Simulation summary

We ran HSE06 on Nb₄KrF₂₂ (P1̄) and found that its calculated band gap is 5.50 eV.
When Li₇Ag₂As₃ (Cc) is calculated with HSE06, the calculated band gap is 1.29 eV.